DFT results

According to r2SCAN+rVV10, a Cl atom (in Cl3Si; bonded to Si) of the adsorbed product of the step SiCl4 → SiCl3* + Cl* on clean Co(0001) (surface coverage 1.19 nm⁻²) (remark: the product may have lower forms) has a Cl-Si bond distance of 2.06 angstrom and a Δz above the uppermost heavy atom of the adsorbate-free surface of 3.6 angstrom.